First-principles data

Q: What does PBE0+SOC give for beta-thorium chloride?
A: The theoretical energy gap is 6.1 eV.

Q: What does PBEsol give for TaNbGaB (space group Cm)?
A: The aggregate compressional wave velocity V<sub>P</sub> is 5.673 km s⁻¹, the polycrystalline transverse sound velocity is 3.301 km s⁻¹ and the Θ<sub>D</sub> (elastic) is 444.6 K.

Task: estimate the PET-MAD-S 1.6 (machine-learned potential) result for La<sub>2</sub>InCd (space group #123).
Answer: enthalpy of formation -0.5 eV/atom

Task: estimate the r²SCAN-L result for titanium digermanide (space group #180).
Answer: average DOS within approximately ±0.2 eV of the Fermi level 0.469 states/eV per atom

Task: estimate the HSE06 result for NaLaLi<sub>2</sub>Cl<sub>6</sub> (space group #146).
Answer: bulk modulus K 18 GPa

Task: estimate the BEEF-vdW result for YLuCo<sub>2</sub>C<sub>2</sub> (space group #69).
Answer: total magnetic moment per atom 0.2 μB per atom

Task: estimate the PBEsol result for Zn2BiSbO6 (space group R-3).
Answer: average electronic part of the relative permittivity 5.171, zero-frequency electronic refractive index (directional average) 2.274 and linear birefringence (e-ray index minus o-ray index) 0.115

Q: What does PET-OMat-S (machine-learned potential) give for LaAgNiZn (space group R3m) (remark: without LO-TO splitting)?
A: The ω<sub>max</sub>(Γ) is 185 cm⁻¹.